r²SCAN with HSE06 band edges run on HfO₄Zr (P-1, No. 2), substitutional Si impurity at the Hf site (SiHf), an ordered alloy (remark: the carriers may be the host's own; a charge may not be stable; a further charge may be stable) finished: q_max (stable charge states) = 4 e
r²SCAN with HSE06 band edges run on cubic O₃Y₂, substitutional S impurity at the O site (SO) (remark: a further charge may be stable) finished: q_max (stable charge states) = 6 e, lowest stable charge state = 0.00 e
r²SCAN with HSE06 band edges run on B3 AlP, Ta interstitial defect (Taᵢ) (remark: a lower state may be missing; a charge may not be stable) finished: q_max (stable charge states) = 3 e
DD-RSH-CAM run on alpha-SnO (P4/nmm), interstitial F (remark: a lower state may be missing; this method missed its lab check) finished: q_max (stable charge states) = 1 e, lowest stable charge state = -1 e
r²SCAN with HSE06 band edges run on wurtzite AlN (P6₃mc, No. 186), Si interstitial defect (Siᵢ) (remark: a lower state may be missing; the guest may have taken a host atom's site) finished: q_max (stable charge states) = 4 e
DFT-HSE06 run on zinc-blende GaSb, substitutional P impurity at the Ga site (PGa) (remark: a charge may not be stable) finished: q_max (stable charge states) = 2 e
DD-RSH-CAM run on cubic AsIn (F-43m, No. 216), substitutional Te impurity at the As site (TeAs) (remark: a further charge may be stable; this method missed its lab check) finished: q_max (stable charge states) = 1 e, lowest stable charge state = 0.00 e
DD-RSH-CAM run on wurtzite CdS (P6₃mc, No. 186), substitutional Sb impurity at the Cd site (SbCd) (remark: a further charge may be stable) finished: q_max (stable charge states) = 3 e, lowest stable charge state = 0.00 e